Calculated properties

| crystal | symmetry | case | theory | remark | result |
|---|---|---|---|---|---|
| CdPbO<sub>2</sub> | P4mm, no. 99 | - | LDA | without LO-TO splitting | maximum zone-center phonon frequency (no LO-TO splitting) 486 1/cm |
| Li4H4SeSO10 | P1, triclinic | under uniaxial strain of -0.5% in the [100] direction | PET-MAD-S 1.6 (machine-learned potential) | - | average volume per atom 10.6 Å^3/atom |
| PbMgS<sub>2</sub> | P3m1, no. 156 | - | HSE06@PBE | - | computed direct band gap 2.255 eV |
| δ-AuSn | - | uniaxially strained by +2% along [11-20], zero transverse strain | PET-MAD-S 1.6 (machine-learned potential) | - | lowest zone-centre optic mode frequency (negative when imaginary) 39.14 1/cm |